Computed values

Task: estimate the r2SCAN+rVV10 result for cubic ordered In0.75Al0.25As in P-43m, No. 215 (absolute temperature 300 K).
Answer: cubic forces at classical thermal displacements percent of harmonic 17, four phonon percent of heat carrying phonons scattering 15 and tunnelling percent of conductivity 1

Q: What does r2SCAN+U give for alpha-SrCr2O4 (absolute temperature 600 K)?
A: The cubic forces at classical thermal displacements percent of harmonic is 20, the four phonon percent of heat carrying phonons scattering is 7 and the tunnelling percent of conductivity is 7.

Task: estimate the r2SCAN+U result for monoclinic La2CoMnO6 in P21/c, No. 14 (absolute temperature 300 K).
Answer: cubic forces at classical thermal displacements percent of harmonic 14, four phonon percent of heat carrying phonons scattering 5 and tunnelling percent of conductivity 10

Q: What does r²SCAN give for orthorhombic BaMgF4 in Cmc21, No. 36 (absolute temperature 300 K)?
A: The cubic forces at classical thermal displacements percent of harmonic is 19, the four phonon percent of heat carrying phonons scattering is 16 and the tunnelling percent of conductivity is 27.

Q: What does r²SCAN give for cubic Dy3Au3Sb4 in I-43d, No. 220 (absolute temperature 300 K)?
A: The cubic forces at classical thermal displacements percent of harmonic is 20, the four phonon percent of heat carrying phonons scattering is 5 and the tunnelling percent of conductivity is 9.

Q: What does r2SCAN+rVV10 give for monoclinic Ba2Cu2ThSe5 in C2/m, No. 12 (absolute temperature 300 K)?
A: The cubic forces at classical thermal displacements percent of harmonic is 22, the four phonon percent of heat carrying phonons scattering is 9 and the tunnelling percent of conductivity is 6.

Task: estimate the r²SCAN result for rhombohedral KLi6TaO6 in R-3m, No. 166 (absolute temperature 300 K).
Answer: cubic forces at classical thermal displacements percent of harmonic 20, four phonon percent of heat carrying phonons scattering 9 and tunnelling percent of conductivity 7

Task: estimate the r2SCAN+U result for triclinic MgAl2VO6 in P1, No. 1 (absolute temperature 300 K).
Answer: cubic forces at classical thermal displacements percent of harmonic 13, four phonon percent of heat carrying phonons scattering 5 and tunnelling percent of conductivity 4